Task: estimate the GLLB-SC result for BaHI (P4/nmm).
Answer: m_e* 0.48 m0

Task: estimate the r2SCAN result for rhombohedral zinc cadmium titanium oxide ZnCdTi2O6 (R3) (superlattice with 1/1 periodicity) (remark: doubtful).
Answer: m_e* 2.37 m0

Task: estimate the mBJ result for monoclinic Sn4Pb2S4TeSe (Cm) (superlattice with 1/1 periodicity).
Answer: m_e* 0.35 m0

Task: estimate the SOGGA result for tetragonal magnesium mercury sulfide MgHgS2 (I-42d).
Answer: m_e* 0.17 m0

Task: estimate the MN15-L result for rhombohedral cesium bismuth sulfide CsBiS2 (R3m).
Answer: m_e* 0.27 m0

Q: What does PBEsol give for orthorhombic B2AsP (Pmc2_1)?
A: The m_e* is 0.30 m0.

Q: What does r2SCAN give for monoclinic ScRbSeS (Pm) (superlattice with 3/3 periodicity) (remark: doubtful)?
A: The m_e* is 0.82 m0.

Task: estimate the HLE17 result for orthorhombic yttrium tantalum iridium antimonide YTaIr2Sb2 (Pmn2_1).
Answer: m_e* 0.75 m0

Task: estimate the HSEsol result for monoclinic AgLi3H4S4 (P2).
Answer: m_e* 0.43 m0

Task: estimate the rev-vdW-DF2 result for rhombohedral TlCaSeBr (R3m).
Answer: m_e* 1.24 m0

Task: estimate the r2SCAN result for SrCaMo2O8 (P-1) (2 + 2 superlattice).
Answer: m_e* 2.68 m0

Q: What does LDA give for trigonal silver aluminum gallium oxide Ag2AlGaO4 (P-3m1) (superlattice with 1/1 periodicity)?
A: The m_e* is 0.40 m0.

Q: What does SCAN give for tetragonal tin silicide SnSi3 (I-42d)?
A: The m_e* is 0.26 m0.

Q: What does PBEsol give for rhombohedral gallium bismuth aluminum oxide GaBiAl2O6 (R3) (superlattice with 1/1 periodicity)?
A: The m_e* is 0.59 m0.

Task: estimate the PBEsol result for monoclinic strontium cerium zirconium nitride Sr2CeZrN4 (P2/m) (superlattice with 1/1 periodicity) (remark: doubtful).
Answer: m_e* 0.33 m0

Q: What does r2SCAN give for monoclinic lithium lanthanum bismuth selenide Li2LaBiSe4 (P2/m)?
A: The m_e* is 0.37 m0.

Q: What does OFR2 give for orthorhombic magnesium cadmium zinc selenide MgCdZn2Se4 (Pmm2)?
A: The m_e* is 0.13 m0.

Q: What does LDA give for orthorhombic rubidium potassium niobium oxide RbKNb2O6 (Amm2) (superlattice with 1/1 periodicity)?
A: The m_e* is 0.58 m0.

Task: estimate the mBEEF result for RbKO2 (Aem2) (1 + 1 superlattice).
Answer: m_e* 1.08 m0

Q: What does vdW-DF2 give for tetragonal aluminum telluride Al2Te3 (I4_1md)?
A: The m_e* is 0.39 m0.

Task: estimate the PBEsol result for monoclinic Ag2Tl2SeS (P2_1/m) (superlattice with 2/2 periodicity) (remark: doubtful: the gap is so narrow that the bands may be inverted).
Answer: m_e* 0.13 m0

Task: estimate the r2SCAN result for monoclinic calcium lanthanum copper selenide CaLaCuSe3 (P2_1/m).
Answer: m_e* 0.54 m0

Q: What does PBEsol give for orthorhombic Ag2CsBrCl2 (Cmcm)?
A: The m_e* is 0.38 m0.

Q: What does PBEsol give for tetragonal MgSr3Se2S2 (P4mm) (superlattice with 2/2 periodicity)?
A: The m_e* is 0.39 m0.